First-principles data

[DD-r2SCAN] β-gallium(III) oxide (C2/m), zirconium–vacancy complex (ZrGa–VO), on the Ga site with 6 O neighbours at a mean 2.00 Å and the O site with 4 Ga neighbours at a mean 2.01 Å, net spin 1 μB at charge +2 and 0 μB at charge +1, in a metastable form at charge +2 and +1 (remark: one charge is never the lowest (negative U); the pair isn't bound at some charges; the host also self-traps holes; such values missed their lab check): vertical emission energy if radiative (hole capture at charge +1) = 1.83 eV, vertical photoionization energy (hole release from charge +2) = 4.40 eV
[DD-r2SCAN] C (Fd-3m), interstitial B, net spin 0 μB at charge +1 and 1 μB at charge 0, in a metastable form at charge +1 (remark: such values missed their lab check): vertical emission energy if radiative (electron capture at charge +1) = 4.28 eV, vertical photoionization energy (electron release from charge 0) = 4.53 eV, vertical emission energy if radiative (hole capture at charge 0) = 1.05 eV, vertical photoionization energy (hole release from charge +1) = 1.30 eV
[DD-r2SCAN] GaAs (gallium(III) arsenide), carbon–vacancy complex (CAs–VAs), net spin 1 μB at charge +1 and 0 μB at charge 0 (remark: one charge is never the lowest (negative U); such values missed their lab check): vertical emission energy if radiative (electron capture at charge +1) = 0.57 eV, vertical photoionization energy (hole release from charge +1) = 0.78 eV
[HISS] Si (silicon), boron–nitrogen complex (BSi–NSi), net spin 0 μB at charge 0 and 1 μB at charge -1 (remark: such values missed their lab check): vertical emission energy if radiative (electron capture at charge 0) = 0.13 eV, vertical photoionization energy (electron release from charge -1) = 0.31 eV, vertical emission energy if radiative (hole capture at charge -1) = 1.11 eV, vertical photoionization energy (hole release from charge 0) = 1.30 eV
[r2SCAN meta-GGA] monoclinic hafnia, magnesium–titanium complex (MgHf–TiHf), net spin 0 μB at charge 0 and 1 μB at charge -1, in a metastable form at charge -1 (remark: one charge is never the lowest (negative U); such energies were too low in their lab check): vertical emission energy if radiative (electron capture at charge 0) = 0.56 eV
[DD-r2SCAN] HfZrO4 (Pc), La on Zr's site next to a vacancy of O, on the O site with 1 Hf + 2 Zr neighbours at a mean 2.11 Å, net spin 0 μB at charge +1 and 1 μB at charge 0 (remark: the host also self-traps holes; such values missed their lab check): vertical emission energy if radiative (hole capture at charge 0) = 3.14 eV, vertical photoionization energy (hole release from charge +1) = 5.44 eV
[HISS] InP (indium(III) phosphide), native indium interstitial (In_i), net spin 0 μB at charge +3 and 1 μB at charge +2 (remark: such values missed their lab check): vertical emission energy if radiative (electron capture at charge +3) = 0.71 eV, vertical photoionization energy (electron release from charge +2) = 1.11 eV, vertical emission energy if radiative (hole capture at charge +2) = 0.62 eV, vertical photoionization energy (hole release from charge +3) = 1.02 eV
[HISS] Si2N2O (disilicon dinitride oxide) (Cmc21), substitutional vanadium impurity at the silicon site, net spin 1 μB at charge 0 and 2 μB at charge -1 (remark: such values missed their lab check): vertical emission energy if radiative (electron capture at charge 0) = 2.97 eV, vertical photoionization energy (electron release from charge -1) = 5.03 eV, vertical emission energy if radiative (hole capture at charge -1) = 2.40 eV, vertical photoionization energy (hole release from charge 0) = 4.46 eV
[DD-r2SCAN] 4H-silicon carbide, carbon–magnesium complex (CSi–MgSi), on the hexagonal site of Si and the quasi-cubic site of Si, net spin 2 μB at charge 0 and 1 μB at charge -1, in a metastable form at charge -1 (remark: the spin is unsure; such values missed their lab check): vertical emission energy if radiative (electron capture at charge 0) = 2.19 eV, vertical photoionization energy (electron release from charge -1) = 2.95 eV, vertical emission energy if radiative (hole capture at charge -1) = 0.56 eV, vertical photoionization energy (hole release from charge 0) = 1.32 eV
[HISS] monoclinic ZrO2 (P21/c), Pd on Zr's site, net spin 2 μB at charge +2 and 1 μB at charge +1, in a metastable form at charge +2 (remark: the same atoms are lower as another defect; such values missed their lab check): vertical emission energy if radiative (electron capture at charge +2) = 3.95 eV
[r2SCAN meta-GGA] hexagonal lanthana (P-3m1), substitutional chromium impurity at the lanthanum site (CrLa), net spin 2 μB at charge +1 and 3 μB at charge 0 (remark: the host also self-traps holes; such energies were too low in their lab check): vertical emission energy if radiative (hole capture at charge 0) = 1.04 eV, vertical photoionization energy (hole release from charge +1) = 3.83 eV
[HSE06 hybrid DFT] α-aluminum oxide (R-3c), substitutional nickel impurity at the aluminum site (NiAl), net spin 1 μB at charge 0 and 2 μB at charge -1 (remark: such energies were too low in their lab check): vertical emission energy if radiative (electron capture at charge 0) = 4.56 eV, vertical photoionization energy (electron release from charge -1) = 7.17 eV, vertical emission energy if radiative (hole capture at charge -1) = 0.95 eV, vertical photoionization energy (hole release from charge 0) = 3.56 eV
[HSE06 hybrid DFT] ZnSe (zinc(II) selenide), substitutional titanium impurity at the zinc site (TiZn), net spin 0 μB at charge +2 and 1 μB at charge +1 (remark: such energies were too low in their lab check): vertical emission energy if radiative (electron capture at charge +2) = 1.72 eV, vertical photoionization energy (hole release from charge +2) = 0.70 eV
[HISS] GaN (gallium(III) nitride), indium–vacancy complex (InGa–VGa), net spin 2 μB at charge +1 and 3 μB at charge 0 (remark: the same atoms are lower as another defect; may be a broken-symmetry spin state; the spin is unsure; such values missed their lab check): vertical emission energy if radiative (electron capture at charge +1) = 2.25 eV, vertical photoionization energy (electron release from charge 0) = 3.51 eV, vertical emission energy if radiative (hole capture at charge 0) = 0.55 eV, vertical photoionization energy (hole release from charge +1) = 1.81 eV
[HSE06 hybrid DFT] HfSiO4 (hafnium orthosilicate) (I41/amd), substitutional scandium impurity at the hafnium site (ScHf), net spin 1 μB at charge 0 and 0 μB at charge -1 (remark: the same atoms are lower as another defect; such energies were too low in their lab check): vertical emission energy if radiative (electron capture at charge 0) = 5.39 eV, vertical photoionization energy (hole release from charge 0) = 1.85 eV
[DD-r2SCAN] cubic Sc2O3 (Ia-3), N on O's site, net spin 1 μB at charge +4 and 2 μB at charge +3, in a metastable form at charge +4 (remark: may be a broken-symmetry spin state; one charge is never the lowest (negative U); an unsure charge correction; such values missed their lab check): vertical emission energy if radiative (electron capture at charge +4) = 4.69 eV, vertical photoionization energy (hole release from charge +4) = 2.02 eV
[r2SCAN meta-GGA] GaSb (gallium antimonide), substitutional vanadium impurity at the gallium site, net spin 2 μB at charge 0 and 3 μB at charge -1 (remark: one charge would lose its carrier to a band; such energies were too low in their lab check): vertical emission energy if radiative (hole capture at charge -1) = 0.39 eV
[DD-r2SCAN] cubic yttria (Ia-3), substitutional nitrogen impurity at the oxygen site (NO), net spin 1 μB at charge 0 and 0 μB at charge -1 (remark: such values missed their lab check): vertical emission energy if radiative (electron capture at charge 0) = 2.39 eV, vertical photoionization energy (electron release from charge -1) = 4.64 eV
[r2SCAN meta-GGA] AlN (aluminum nitride), substitutional iridium impurity at the aluminum site (IrAl), net spin 0 μB at charge +2 and 1 μB at charge +1 (remark: such energies were too low in their lab check): vertical emission energy if radiative (electron capture at charge +2) = 3.06 eV, vertical photoionization energy (electron release from charge +1) = 4.46 eV, vertical emission energy if radiative (hole capture at charge +1) = 0.45 eV, vertical photoionization energy (hole release from charge +2) = 1.85 eV
[HISS] MgO (magnesia), substitutional lead impurity at the magnesium site (PbMg), net spin 0 μB at charge +2 and 1 μB at charge +1 (remark: such values missed their lab check): vertical emission energy if radiative (electron capture at charge +2) = 2.46 eV, vertical photoionization energy (electron release from charge +1) = 5.66 eV, vertical emission energy if radiative (hole capture at charge +1) = 2.15 eV, vertical photoionization energy (hole release from charge +2) = 5.35 eV
[r2SCAN meta-GGA] zinc-blende ZnS (F-43m), P on S's site, net spin 1 μB at charge 0 and 0 μB at charge -1 (remark: such energies were too low in their lab check): vertical emission energy if radiative (electron capture at charge 0) = 1.94 eV, vertical photoionization energy (hole release from charge 0) = 0.77 eV
[HSE06 hybrid DFT] GaP (gallium(III) phosphide), substitutional palladium impurity at the gallium site (PdGa), net spin 1 μB at charge -2 and 0 μB at charge -3 (remark: such energies were too low in their lab check): vertical emission energy if radiative (electron capture at charge -2) = 0.08 eV, vertical photoionization energy (electron release from charge -3) = 0.43 eV, vertical emission energy if radiative (hole capture at charge -3) = 1.83 eV, vertical photoionization energy (hole release from charge -2) = 2.17 eV
[HSE06 hybrid DFT] c-boron nitride, substitutional vanadium impurity at the boron site, net spin 1 μB at charge +1 and 2 μB at charge 0 (remark: such energies were too low in their lab check): vertical emission energy if radiative (electron capture at charge +1) = 3.34 eV, vertical photoionization energy (electron release from charge 0) = 4.39 eV, vertical emission energy if radiative (hole capture at charge 0) = 1.40 eV, vertical photoionization energy (hole release from charge +1) = 2.45 eV
[HSE06 hybrid DFT] β-Si3N4 (P63/m), Hf on Si's site next to a vacancy of N, on the N site with 3 Si neighbours at a mean 1.73 Å, net spin 1 μB at charge 0 and 0 μB at charge -1 (remark: such energies were too low in their lab check): vertical emission energy if radiative (electron capture at charge 0) = 2.08 eV, vertical photoionization energy (electron release from charge -1) = 3.59 eV, vertical emission energy if radiative (hole capture at charge -1) = 2.17 eV, vertical photoionization energy (hole release from charge 0) = 3.68 eV